Calculated properties

Task: estimate the revPBE result for SnC (tin carbide) (P3m1).
Answer: me* 0.08 m0

Task: estimate the r2SCAN result for Sr2HfTiO6 (strontium hafnium titanium oxide) (Amm2) (+1.5% biaxial (001) strain at constant perpendicular cell length).
Answer: me* 2.85 m0

Task: estimate the PBE+D3 result for Li2N2S3O3 (C2) (uniaxial [100] strain of +2%).
Answer: me* 1.34 m0

Task: estimate the rVV10 result for InScAl2N4 (indium scandium aluminum nitride) (P3m1) (biaxially strained by +1% in the (10-10) plane).
Answer: me* 0.26 m0

Q: What does LDA give for BaSr2Ti3O9 (P4/mmm) (-1.5% uniaxial strain along [110])?
A: The me* is 0.52 m0.

Q: What does LDA give for WMoS2Se2 (Cm) (+1.5% biaxial strain in the (100) plane) (remark: doubtful)?
A: The me* is 0.63 m0.

Q: What does PBEsol give for KNaSbNbO6 (F-43m)?
A: The me* is 0.35 m0.

Q: What does PBEsol give for Cu2GaAlO4 (copper gallium aluminum oxide) (P-3m1) (uniaxial [11-20] strain of +0.5%)?
A: The me* is 0.54 m0.

Task: estimate the PBEsol result for GaAl2B2N5 (R3m) (in the unit cell of InAl2B2N5).
Answer: me* 0.41 m0

Q: What does revTPSS give for SrPbTi2O6 (Pmm2) (remark: doubtful)?
A: The me* is 0.67 m0.

Task: estimate the LDA result for Mg6CdZnSe8 (Cmmm) (-1% biaxial strain in the (100) plane) (remark: doubtful: the gap is so narrow that the bands may be inverted).
Answer: me* 0.24 m0

Task: estimate the LDA result for MgCd3Se2Te2 (P3m1).
Answer: me* 0.08 m0

Q: What does PBE+D3(BJ) give for Janus SnSSe?
A: The me* is 0.32 m0.

Task: estimate the PBE result for Ca2BiTaO6 (calcium bismuth tantalum oxide) (I4/m).
Answer: me* 0.68 m0

Task: estimate the PBEsol+U result for MgZnSn4O10 (Amm2).
Answer: me* 0.24 m0

Q: What does PBE give for ordered In1.5Ga0.5S3 (R3) (remark: doubtful: the gap is so narrow that the bands may be inverted)?
A: The me* is 0.06 m0.

Q: What does r2SCAN+rVV10 give for willemite-II Si3N4 (I-43d) (+3% biaxial strain in the (001) plane) (remark: doubtful)?
A: The me* is 0.53 m0.
As measured, Si3N4 (amorphous) has an electron mass of 0.5 m_e (film, approximate value).

Task: estimate the PBEsol result for K2BaMgP2O8 (P-3m1).
Answer: me* 0.45 m0

Task: estimate the revTPSS result for ordered Ge0.5Si0.5O2 (I-4).
Answer: me* 0.55 m0

Task: estimate the PBEsol result for CaHgC2O6 (R-3).
Answer: me* 0.91 m0

Task: estimate the LDA result for Na5F3Cl2 (R-3m) (at 3 GPa).
Answer: me* 0.51 m0

Q: What does PBE+D3(BJ) give for a freestanding sheet of ordered GaSe0.5S0.5?
A: The me* is 0.19 m0.

Task: estimate the PBE result for Cu2InGaO4 (copper indium gallium oxide) (P-3m1).
Answer: me* 0.44 m0

Task: estimate the optB88-vdW result for Bi4Ti3O12 (bismuth titanium oxide) (C2/m) (at 12 GPa).
Answer: me* 0.59 m0

Q: What does LDA+U give for TiGeO4 (Pmn21)?
A: The me* is 0.58 m0.

Task: estimate the PBEsol result for Cd2Sb2O7 (Fd-3m) (+3% uniaxial strain along [001], other dimensions held) (remark: doubtful: the differences between the cells may be largely numerical noise or rounding).
Answer: me* 0.16 m0

Q: What does r2SCAN give for BaPbSn2O6 (barium lead tin oxide) (P4/mmm)?
A: The me* is 0.25 m0.

Task: estimate the r2SCAN result for Ba2PbAs2 (barium lead arsenide) (Cmc21).
Answer: me* 0.37 m0

Q: What does PBEsol give for GaB5As6 (Pmm2) (remark: doubtful: the gap is so narrow that the bands may be inverted)?
A: The me* is 0.28 m0.

Q: What does LDA+U give for a freestanding sheet of CrMoO6 (chromium molybdenum oxide) (strained +0.5% along both in-plane axes)?
A: The me* is 0.81 m0.

Q: What does PBE+D3(BJ) give for Hf3S5Se (P3m1)?
A: The me* is 0.54 m0.

Task: estimate the PBEsol result for SiO2 (C2).
Answer: me* 0.59 m0
Experiment gives SiO2 (amorphous) an electron mass of 0.5 m_e (film, tunnelling effective mass, thermally grown thin oxide, Fowler-Nordheim tunnelling).